Simulation summary

formula  symmetry  case  functional  remark  result
PtAl2 intermetallic  Fm-3m, cubic  Ti_Al  DFT (r2SCAN)  not checked against measurements  dissolution energy of Ti with elemental bulk Ti and Al as reference states 0.45 eV
an extra Co atom in amorphous Nb2O5  -  charge 0, mean over cells' lowest sites  HSE06 on r2SCAN geometries  not checked against measurements; a learned potential made the glass; charge or spin leaves the guest in some cells; an electronic state is unsure  incorporation energy relative to an isolated Co atom -2.52 eV
palladium silicide Pd2Si  P-62m, hexagonal  Zr_Si, lowest-energy inequivalent site  PBEsol on r2SCAN geometries  not checked against measurements  dissolution energy of Zr with elemental bulk Zr and Si as reference states 0.84 eV
an extra La atom in amorphous Na2Si2O5  -  charge +1, Fermi level at mid-gap, mean over cells' lowest sites  r2SCAN+rVV10 on r2SCAN geometries  not checked against measurements; a learned potential made the glass  dissolution energy relative to bulk La -2.99 eV; incorporation energy relative to an isolated La atom -7.20 eV
Ni3Si  Pm-3m  La on Si's site, rich limits set by the pure elements or spontaneous vacancies, ignoring other compounds  PBEsol on r2SCAN geometries  not checked against measurements  heat of solution of bulk lanthanum at the Ni-rich limit 1.29 eV; heat of solution of bulk lanthanum at the Si-rich limit 3.41 eV
Al3Sc  Pm-3m  Cd on Sc's site  optB86b-vdW on r2SCAN geometries  not checked against measurements  dissolution energy of Cd with elemental bulk Cd and Sc as reference states 3.31 eV
ZrC  Fm-3m  Au on C's site, rich limits set by the pure elements or spontaneous vacancies, ignoring other compounds  RPBE on r2SCAN geometries  not checked against measurements  heat of solution of bulk gold at the Zr-rich limit 2.75 eV; heat of solution of bulk gold at the C-rich limit 3.63 eV
an extra Ir atom in amorphous Ga2O3  -  charge +2, Fermi level at mid-gap, mean over cells' lowest sites  r2SCAN+rVV10 on r2SCAN geometries  not checked against measurements; a learned potential made the glass; charge or spin leaves the guest in some cells; the glass settled further in some cells  dissolution energy relative to bulk Ir 1.35 eV; incorporation energy relative to an isolated Ir atom -6.23 eV
OsAl intermetallic  Pm-3m, cubic  P_i, lowest-energy site, P coordinated by 2 Al and 4 Os, P from PH3 with H2 as by-product  r2SCAN+rVV10 on rescaled r2SCAN geometries  not checked against measurements  heat of solution without zero-point correction 3.57 eV; dissolution energy with r2SCAN zero-point correction 3.43 eV
titanium silicide TiSi  Pnma, orthorhombic  Au_Ti, rich limits from the elemental reference phases or the onset of spontaneous vacancy formation, neglecting secondary compound phases  RPBE on r2SCAN geometries  not checked against measurements  heat of solution of bulk gold at the Ti-rich limit 3.13 eV; heat of solution of bulk gold at the Si-rich limit 1.65 eV
excess Ga atom in non-crystalline Ti47N33O20  -  starting positions at the largest voids, after relaxation, mean over sites  RPBE on r2SCAN geometries  not checked against measurements; a learned potential made the glass; the glass settled further at some sites  dissolution energy relative to bulk Ga 1.71 eV
iridium silicide IrSi  Pnma, orthorhombic  Zr_Ir, rich limits from the elemental reference phases or the onset of spontaneous vacancy formation, neglecting secondary compound phases  PBEsol on r2SCAN geometries  not checked against measurements; may not be converged with the cell's size  heat of solution of bulk zirconium at the Ir-rich limit 0.46 eV; heat of solution of bulk zirconium at the Si-rich limit -0.99 eV
molybdenum nitride MoN  Pnma, orthorhombic  V_Mo–B complex, B coordinated by 3 N, vacancy formation energy included, B from B2H6 releasing H2, removed Mo referenced to elemental Mo  r2SCAN+rVV10 on rescaled r2SCAN geometries  not checked against measurements; the defect's cell may have distorted, which slightly raises its energy  heat of solution without zero-point correction 1.88 eV; dissolution energy with r2SCAN zero-point correction 1.59 eV
Al  Fm-3m, cubic  Cd_Al  RPBE on r2SCAN geometries  not checked against measurements  dissolution energy of Cd, referenced to bulk Cd 0.64 eV
one Ti interstitial in FSG (SiOF) with 7% F  -  charge state +3, EF at midgap, averaged over the lowest-energy site of each cell  r2SCAN+rVV10 on r2SCAN geometries  not checked against measurements; the glass is a bond-switching model  dissolution energy relative to bulk Ti 4.23 eV; incorporation energy relative to an isolated Ti atom -0.64 eV
Ta2N  P-31m  Ir on N's site, the lowest of the inequivalent sites  optB86b-vdW on r2SCAN geometries  not checked against measurements  dissolution energy of Ir with bulk Ir and N2 as reference states 7.24 eV